First-principles data

According to PBE+D3(BJ), rhombohedral InAlS₃ (R3̄c) has a computed smallest direct gap of 0.980 eV. According to rev-vdW-DF2, monoclinic PdAs₆H₁₂O₄ (C2/m) has an energy of formation of -0.2 eV/atom. At the PBE level, tetragonal zirconia ((100) in-plane biaxial strain of -4.5%) shows a lowest optical phonon at the zone centre (negative if imaginary) of -47.07 cm⁻¹, a mean electronic relative permittivity of 5.615 and a long-wavelength refractive index (mean over directions) of 2.370. In the lab, ZrO2 (tetragonal, P42/nmc) shows a refractive index of 2.05 (film, visible region, approximate). In the lab, unstrained ZrO2 (tetragonal, P42/nmc) shows an electronic permittivity of 4.9 (average over directions). According to LDA, cubic rubidium hexachlorotellurate (Fm3̄m) has a Poisson's ratio (Hill average) of 0.298, a longitudinal speed of sound in a polycrystal of 3.197 km/s, a transverse speed of sound in a polycrystal of 1.714 km/s and an elastic Debye temperature of 190.9 K. At the PBEsol level, orthorhombic ordered Ba₀.₅Sr₀.₅PbO₃ (Imm2) (shear strain of +1.5% between the [100] and [010] directions) shows an energy relative to the unstrained cell of 0.328 meV/atom and a shear stress of 0.483 GPa. At the r2SCAN level, a sheet of Hf2ZrS2Se4 (+2.25% uniaxial strain in its plane, at right angles to a shortest lattice vector) shows a lattice constant a of 6.455 Å, a lattice constant b of 11.49 Å, a mean distance to the nearest neighbour of 2.607 Å, a height between the outermost atoms of 3.124 Å, a shortest distance from S to its first shell of neighbours of 2.541 Å and a longest distance from S to its first shell of neighbours of 2.584 Å. At the SevenNet-0 (machine-learned potential) level, trigonal CaZn₂O₃ (P3m1) shows a lowest optical phonon at the zone centre (negative if imaginary) of 35.88 cm⁻¹. According to PBEsol, rhombohedral ordered Sc₀.₈In₀.₂N (R3̄m) (+1.5% uniaxial deformation along [112̄0]) (remark: doubtful) has a mean electron mass of 0.36 m_e. At the PBE level, tetragonal ordered Hf₀.₅Zr₀.₂₅Ti₀.₂₅O₂ (I4̄2m) shows a hole mass (harmonic mean over directions) of 1.661 m_e. According to r2SCAN, hexagonal V₃Te₂Se (P6̄m2) has a computed band gap of 0.0 eV. According to MACE-MPA-0 (machine-learned potential), an ultrathin sheet of WTeSe has an energy of formation of -0.3 eV/atom. At the r2SCAN level, cubic silver oxide shows a density of 7.163 g/cm³, a mean distance to the nearest neighbour of 2.059 Å, a lattice constant a of 4.754 Å and a mean distance from the Ag site to its 2 nearest neighbours of 2.059 Å. Measurements on it find a density of 7143 kg/m³ (290 K) and a = 4.69 Å (cuprite). At the LDA level, W2SSeTe2 (P3m1) (-1.5% biaxial strain in the (0001) plane) shows a computed band gap of 0.4 eV. According to WC, monoclinic YScInN₃ (C2/m) (remark: doubtful) has a hole mass (harmonic mean over directions) of 0.591 m_e. At the LDA level, tetragonal ordered Hg₀.₅Zn₀.₅Te (P4̄m2) ((110) in-plane biaxial strain of -1.5%) shows a computed band gap of 0.0 eV. At the PET-OMat-S (machine-learned potential) level, rhombohedral In₄P₂NSb (R3m) ((0001) in-plane biaxial strain of +0.5%) shows an energy relative to the unstrained cell of 0.405 meV/atom and a mean in-plane stress, positive in tension of 0.489 GPa.